DFT results

Calculations on an In atom (bonded to 5 O at 2.05 to 2.24 Å) in low-density a-InGaZnO4 model with ρ = 4.75 g·cm⁻³ (defect-free, quenched sample 5) with r2SCAN meta-GGA (remark: such values missed their lab check, which had only other elements; a learned potential made the glass; the sign means little, as η is near 1) yield a quadrupole coupling C_Q of ¹¹⁵In of 231 MHz and a field-gradient asymmetry η of 0.94.